Calculated properties

Calculations on Pd2PtCu2 [Pm] with HSE yield an energy of mixing ΔE_mix (reference states: Pt3Cu2 and Pd3Cu2, both in space group R-3m) of -1.387 meV atom⁻¹.